Calculated properties

## half-Heusler YPtBi, +2% uniaxial strain along [111]
RPBE results
strain energy: 2.934 meV/atom
uniaxial stress (+ tensile, − compressive): 1.931 GPa

## Ca3HfCAs2 [P-6m2, No. 187]
DFT-r2SCAN results
calculated bandgap: 0.15 eV